First-principles data

r²SCAN gives a free-standing 2D crystal of HfSe6TaZr a workfunction of 5.02 eV.

GGA-PBEsol gives the (010) surface of NiP (space group Pbca) (10.3 Å film) a workfunction of 5.13 eV.

rVV10 predicts that a (010) slab of orthorhombic Si4TiV (space group Amm2) (5.2 Å thick film) has a workfunction of 4.70 eV.

r²SCAN gives a (010) slab of orthorhombic C3Ta2Zr (space group Immm) (9.1 Å thick film) a workfunction of 3.29 eV.

GGA-PBEsol gives a (100) slab of FeB-type HfSi (13.6 Å thick film) a workfunction of 2.84 eV.

PW91 predicts that a (001) surface slab of CNb (roughly 9 angstroms thick) has a workfunction of 3.65 eV.

GGA-PBE predicts that a (010) surface slab of GaSiTi2 (approximately 10 Å thick, indexed in the ordered unit cell, with Cd on the outermost Ga sites) has a workfunction of 4.21 eV.

GGA-PBEsol gives the (100) surface of Co3NiCu2 (space group C2/m) (8.3 Å film) a workfunction of 5.09 eV.

GGA-PBEsol gives a (010) slab of orthorhombic NbO4W (space group Cmmm) (10.6 Å thick film) a workfunction of 4.61 eV.

r²SCAN gives the (010) surface of Nb2AsP (space group Imm2) (5.1 Å film) a workfunction of 4.47 eV.

revPBE predicts that Cl substituting for S (next to 1 Ta and 2 W) in a sheet of TaWS4 (4.17% Cl) (remark: doubtful) has a workfunction of 5.68 eV.

GGA-PBEsol gives a (100) slab of orthorhombic ordered W0.5Mo0.5 (space group Cmmm) (9.5 Å thick film) a workfunction of 4.13 eV.

GGA-PBEsol predicts that a (010) slab of orthorhombic MoNbW (space group Fmm2) (11.4 Å thick film) has a workfunction of 4.66 eV.

DFT-LDA predicts that the (100) surface of D022 TiAl3 (space group I4/mmm) (11.5 Å film) has a workfunction of 4.43 eV.

Experiment gives Fe (bcc, Im-3m) a work function of 4.68 eV (single crystal, (001) face). r²SCAN gives a (001) slab of cubic Fe (space group Fm-3m) (6.8 Å thick film) (remark: doubtful) a workfunction of 5.01 eV.

WC gives a (100) slab of tetragonal GeSiW (space group I4mm) (4.9 Å thick film) a workfunction of 4.68 eV.